DFT results

r2SCAN+rVV10 on r2SCAN geometries gives the recoil ejection of CH3 from the surface of amorphous SiO2 with 2.1 OSiMe3 and 2.1 OH per nm² (kick along the outward normal to the group CH3 as a whole, which has 1 C-Si bond to the surface and whose C lies 0.92 Å below the highest atom, 1.45 nm² cell at 0 K) (remark: not checked against measurements; a learned potential made the glass) an unrelaxed binding energy of CH3 (cost of removal as a neutral unit, all atoms fixed) of 4.38 eV.
optB88-vdW//rev-vdW-DF2 gives the reaction Zr(CH2)* → Zr* + CH2* on Si-terminated ZrSi2(021) (axes c < a < b) (remark: this method puts whole depositions too far uphill) a surface reaction energy ΔE, each adsorbate in its own cell of -0.11 eV.
ωB97X-D3(BJ) predicts that gaseous SO2H2⁺ (doublet, cation of: dihydridodioxosulfur) (remark: the ion is at best metastable) has a minimum S–O distance between central atom and ligand of 1.403 Å, a longest S(center)–O(ligand) distance of 1.549 Å, a centre-to-ligand S–H distance of 1.370 Å, a bond angle ∠(H–S–H) of 105 °, a H-S-O bond angle (min.) of 96 ° and a widest H–S–O angle of 116 °.
DD-RSH-CAM gives interstitial Ar in α-Al2O3 (R-3c) (remark: the guest may have taken a host atom's site; this charge state isn't settled) a r_min(Ar–Al), charge state q = +4 of 2.19 Å and a r_min(Ar–Al), charge state q = +2 of 2.21 Å.
HSE06 on r2SCAN+rVV10 geometries predicts that an unsupported 6-cation-layer (001) slab cleaved from ferroelectric o-ZrO2 (Pca21) (polar axis c, 1×2 cell, with 3 × (F⁻ added on the positive face and O replaced by F on the negative face) per 53 Å² cell) (remark: not checked against measurements; the k-mesh can miss a band edge) has an electron affinity χ of the positively poled surface, referenced to the bulk conduction band minimum of 2.79 eV and an E_vac − E_CBM(bulk) at the negative polar face of 3.06 eV.
ωB97M-V/C-PCM//B3LYP-D4 gives H3PO4 attack on the phosphosilicate glass (PSG) model cluster Si(OH)3-OPO(OH)2 in water with rupture of the Si–O bond (3 further explicit waters, etchant at 1 mol/L, associative path) (remark: this method missed its lab check; the change with temperature is unreliable) a base-10 logarithm of the per-bond Eyring rate in s⁻¹ at 80 °C and an etchant concentration of 1 mol L⁻¹ of 8.3 and a base-10 logarithm of the per-bond Eyring rate in s⁻¹ at 160 °C and an etchant concentration of 1 mol L⁻¹ of 6.9.
ωB97M-V//ωB97X-D3(BJ) gives gaseous FeOF2⁻ (anion of: difluorooxoiron) a 2S+1 (ground state) of 6.
ωB97M-V//ωB97X-D3(BJ) gives the Ru(CO) + PF3 dissociation channel of the isolated Ru(CO)(PF3) molecule (remark: not checked against measurements; unsure, as CCSD(T) disagrees; a ground state's spin is unsure) a D_0 of 1.50 eV.
transition-state theory on optB88-vdW//r2SCAN+rVV10 gives the reaction Ru(PhEt)(Et-chd) → Ru(PhEt)* + Et-chd* (Ru(PhEt)(Et-chd) = (1-ethyl-1,4-cyclohexadiene)(ethylbenzene)ruthenium) on pristine TiN(100) (1.16 nm² cell, gas at 10 Pa) (remark: r2SCAN+rVV10 missed its lab check on sticking probabilities; a lower path may exist; a lower, reacted state exists; crowded by its periodic images; other bonds change too; the saddle may be that of another motion) a kB T² d ln k/dT for the reaction from the adsorbed state at 250 °C of 1.29 eV, a log10 of the first-order rate constant for reaction of the adsorbed species, in s⁻¹, at 250 °C of 0.6, a log10 of the reverse rate constant in s⁻¹ at 250 °C of -9.4 and a log10 of the reactive sticking probability at 250 °C of -5.7.
r2SCAN+rVV10 predicts that Si(OH)(OtBu)3 adsorbed on bare Cu(111) (coverage 0.67 per nm², intact) has a net charge of the adsorbed species by Bader partitioning of -0.05 e and a ΔWF on adsorption of -1.03 eV.
ωB97M-V//ωB97X-D3(BJ) gives the gas-phase dissociation TaEtCl4⁻ → TaCl4⁻ + C2H5 (remark: not checked against measurements; a ground state's spin is unsure) an energy of dissociation at 0 K of 2.51 eV.
ωB97M-V//r2SCAN+rVV10 predicts that bis(cyclopentadienyl)dimethylhafnium adsorbed on a full inhibitor layer of bis(dimethylamino)dimethylsilane (bound by SiMe2(NMe2)2 + H* → SiC4H12N* + C2H7N; 1.7 per nm²), less one molecule per cell, on a-HfO2 with a surface OH coverage of 6.7 per nm² (1.19 nm² cell) (remark: not checked against measurements; one patch of a glass that a learned potential made) has a molecular ΔE_ads (negative for binding) of -1.30 eV.
hybrid DFT (HSE06) gives an arsenic interstitial defect (As_i) in monoclinic indium aluminum nitride InAl7N8 (Cm, #8) (an ordered alloy) (remark: a lower state may be missing; this method missed its lab check on levels) an emission FWHM at 300 K for electron capture in charge state +1 of 0.58 eV.
r2SCAN+rVV10 predicts that the removal of one surface atom as TaO2(g) on initially bare cubic TaN(100), after replacing 7.8 N per nm² by O (0.77 nm² cell) (remark: not checked against measurements; a rebuilt layer, which a real surface needn't reach; an upper bound; the starting surface has a lower form) has an E_removal (easiest site found, any ligands from the surface) of 9.90 eV.
B3LYP-D4/C-PCM predicts that the Si–N bond-breaking reaction of Si(NHSiH3)3-NH2 (a cluster representing silicon nitride) with HF and HCl in water (3 further explicit waters, etchant at 1 mol/L, its parts already together, associative path) (remark: this method missed its lab check; ωB97M-V's Si-N barriers are far below those from measured etch rates) has a free energy difference at 25 °C between the two points that fix the ωB97M-V barrier (upper minus lower) of 34.8 kJ/mol.
PW6B95-D3(BJ)//ωB97X-D3(BJ) gives the reactant complex of the gas-phase ligand exchange Pt(CH3)3Cp + BH3 → PtH(CH3)2Cp + BH2CH3 (singlet) (remark: not checked against measurements) a H(298 K) − ΣH(free reactants, 298 K) of -50.0 kJ/mol.